DFT results

Formula, Method, Work of separation [J/m²], Shortest distance across [Å], Contact potential [eV]
ScPt(110) (Pm-3m) on top of TiC(100) (Fm-3m), r²SCAN+rVV10, 2.36, 2.10, -0.956